crystal; case; method; remark; result
amorphous InGaZnO4; O atom (bonded to 1 In, 1 Ga and 2 Zn at 1.77 to 2.38 Å), defect-free, quenched sample 8; HSE06 on r2SCAN geometries; "such values missed their lab check; a learned potential made the glass"; ¹⁷O QCC (C_Q) -3.42 MHz
alpha-quartz silica; carbon–hafnium defect pair (C_{Si}–Hf_{Si}), charge 0, C1 symmetry, local vibrational mode: the highest of 5, in a phonon gap; r²SCAN; the structure may be metastable in r2SCAN; "mode kinetic energy fraction on the defect C 0.34; fraction of the mode's kinetic energy on a nearby O atom (larger contribution of 2 such atoms) 0.12; fraction of the mode's kinetic energy on a nearby O atom (smaller contribution of 2 such atoms) 0.12; mode kinetic energy fraction on O at 1.39 Å from the defect's C 0.05; mode kinetic energy fraction on O at 1.36 Å from the defect's C 0.03; mode kinetic energy fraction on O at 1.40 Å from the defect's C 0.03"